With DFT-HSE06, we obtain for the Li–N complex (Liᵢ–N_{O}) in zincite (ZnO) (charge +1, spin 1/2, about Cs symmetry, nucleus: Li with 3 O at 1.92 to 1.94 Å and 6 Zn at 2.38 to 2.48 Å, part of the defect, 2.45 Å from the atom with the most spin) an A(⁷Li) principal value (smallest in magnitude) of 1.14 MHz, an intermediate-magnitude principal component of the ⁷Li HFC tensor of -3.40 MHz and a largest-magnitude principal value of the ⁷Li hyperfine tensor of -3.43 MHz.